| Crystal | Case | Method | Remark | Integrated IR absorption intensity per cell, polarised along the surface normal [km/mol] |
|---|---|---|---|---|
| Q³ α-cristobalite SiO2(101) surface (4.9 SiOH nm⁻²) | band of the Si-O stretch of O bonded to Hf and Si (mixed with the Hf-O stretch of O bonded to Hf and Si; bend of OH bonded to Si; one mode per cell) at the reacting site after the step Si-O-H* + HfCl4 → Si-O-HfCl3* + HCl (earlier: SiCl4 binds at O-H and loses Cl as HCl, then H2O replaces the grafted group's Cl with OH, releasing HCl (three times)), 1.6 nm² cell | rev-vdW-DF2 | not checked against measurements; the product may have lower forms | 11 |